At the r²SCAN+rVV10 level, ordered CuGaTe1.5S0.5 (C2, No. 5) (absolute temperature 600 K) shows a Λ_median of heat-carrying phonons of 53 nm, a median group velocity of heat-carrying phonons of 2.1 km/s and a median relaxation time τ of the heat carriers of 24 ps.
According to r²SCAN+U, FeScIrO6 (P-31c, No. 163) (absolute temperature 600 K) has a Λ_median of heat-carrying phonons of 16 nm, a median group velocity of heat-carrying phonons of 3.2 km/s and a median relaxation time τ of the heat carriers of 4.6 ps.
At the r²SCAN level, AgHfO(PO4) (C2/c, No. 15) (absolute temperature 300 K) shows a Λ_median of heat-carrying phonons of 2.3 nm, a median group velocity of heat-carrying phonons of 2.0 km/s and a median relaxation time τ of the heat carriers of 0.90 ps.
According to r²SCAN, ErOF (R-3m, No. 166) (absolute temperature 600 K) has a Λ_median of heat-carrying phonons of 8.7 nm, a median group velocity of heat-carrying phonons of 2.8 km/s and a median relaxation time τ of the heat carriers of 3.1 ps.
According to r²SCAN+rVV10, Pb2HgO2Cl2 (C2/m, No. 12) (absolute temperature 300 K) has a Λ_median of heat-carrying phonons of 4.9 nm, a median group velocity of heat-carrying phonons of 1.3 km/s and a median relaxation time τ of the heat carriers of 4.1 ps.
According to r²SCAN+U, La4NiCo3O12 (P-1, No. 2) (absolute temperature 600 K) has a Λ_median of heat-carrying phonons of 7.3 nm, a median group velocity of heat-carrying phonons of 2.7 km/s and a median relaxation time τ of the heat carriers of 2.7 ps.
According to r²SCAN, In2SnO5 (Pnma, No. 62) (absolute temperature 300 K) has a Λ_median of heat-carrying phonons of 19 nm, a median group velocity of heat-carrying phonons of 2.9 km/s and a median relaxation time τ of the heat carriers of 5.7 ps.
At the r²SCAN level, MgHfWO6 (P42nm) (at 600 K) shows a Λ_median of heat-carrying phonons of 14 nm, a median group velocity of heat-carrying phonons of 2.9 km/s and a median relaxation time τ of the heat carriers of 3.3 ps.
According to r²SCAN+U, PtCr2O6 (Pnnm) (at 300 K) has a Λ_median of heat-carrying phonons of 130 nm, a median group velocity of heat-carrying phonons of 3.3 km/s and a median relaxation time τ of the heat carriers of 33 ps.
According to r²SCAN+rVV10, Sr2MgP2 (Cmc21, No. 36) (absolute temperature 300 K) has a Λ_median of heat-carrying phonons of 49 nm, a median group velocity of heat-carrying phonons of 2.7 km/s and a median relaxation time τ of the heat carriers of 17 ps.
At the r²SCAN+rVV10 level, defect chalcopyrite CdAl2Se4 (I-4) (at 600 K) shows a Λ_median of heat-carrying phonons of 42 nm, a median group velocity of heat-carrying phonons of 2.1 km/s and a median relaxation time τ of the heat carriers of 18 ps.
According to r²SCAN+rVV10, CaSn2O3 (Pnma, No. 62) (absolute temperature 300 K) has a Λ_median of heat-carrying phonons of 66 nm, a median group velocity of heat-carrying phonons of 2.0 km/s and a median relaxation time τ of the heat carriers of 30 ps.